Simulation summary

Compound  Space group  System  Functional  Remark  Work function [eV]
(100)-oriented ordered Mg₀.₆Zn₀.₄ surface  Immm  8.8 Å film  HSE03  -  4.00
vanadium cobalt germanide VCoGe  Pnma  (010) face, 3.6 Å film  DFT (PBEsol)  -  4.70
MnFe2Ni3  Amm2  (110) surface, 3.7 Å film  DFT (PBEsol)  -  4.25
PdAg4Sn  C2/m  (110) surface, 7.6 Å film  DFT (r2SCAN)  -  4.35
Ca4PdIn  C2/c  (010) surface, 13.8 Å film  DFT (r2SCAN)  -  2.99
(001)-oriented intermetallic LaPdIn₂ surface  Cmcm  18.7 Å film  mBEEF  -  4.00
YZrZn2  -  (110) film, about 7 Å thick (on the ordered crystal's own axes)  DFT (PBEsol)  -  3.68
intermetallic Sc₃Ru₂Co  -  film, in (110) orientation,, about 9 Å thick ({110} on the underlying cubic axes), with Mg for the outermost Co  hybrid DFT (HSE06)  -  4.05
scandium sulfide ScS  P6₃/mmc  (11-20) face, 5.4 Å film  DFT (r2SCAN)  -  2.81
(311)-oriented CaF2-type Al₂Pt surface  -  7.1 Å film  hybrid DFT (HSE06)  -  4.47
(100)-oriented IrLaGeN surface  P4/nmm  8.1 Å film  DFT (r2SCAN)  -  3.27
TaMn  Pm-3m  (110) surface, 6.4 Å film  hybrid DFT (HSE06)  doubtful  4.63
(11-20)-oriented SnTi₄N₂O surface  P-6m2  6.1 Å film  hybrid DFT (HSE06)  -  3.53
(010)-oriented La₆SbTe₃S₂ surface  C2/m  19.6 Å film  DFT (PBEsol)  -  2.52
(100)-oriented intermetallic CrIr₂Rh surface  I-4m2  3.8 Å film  DFT (PBEsol)  doubtful: this method may have relaxed the cell to another structure than the given one  5.05
(001)-oriented intermetallic YRuSn₂ surface  Cmcm  14.7 Å film  MS0  -  4.04
(10-10)-oriented intermetallic MgSc₂Hf surface  R-3m  3.7 Å film  hybrid DFT (HSE06)  doubtful: a label or description may not fit the structure that was computed  3.51
Ni2Se3  R-3c  (10-11) surface, 10.0 Å film  AM05  -  5.06
intermetallic SrLa₂Cu₆  -  film, in (10-10) orientation,, about 13 Å thick ({11-20} on the underlying hexagonal axes), with Li for the outermost Cu  hybrid DFT (HSE06)  doubtful  3.33
(110)-oriented intermetallic ScPtGaAl surface  Cmc2₁  11.5 Å film  optB88-vdW  -  3.65
Mo4ReS9Te  Cm  sheet, 2 layers  DFT-LDA  doubtful  4.10
Sr3Al2SnGe  Imm2  (100) surface, 4.3 Å film  DFT (PBEsol)  -  2.90
PtAu4Ag  Cmc21  (110) surface, 8.4 Å film  hybrid DFT (HSE06)  -  5.01
LaAgInGa  F-43m  (110) surface, 7.5 Å film  hybrid DFT (HSE06)  doubtful  3.82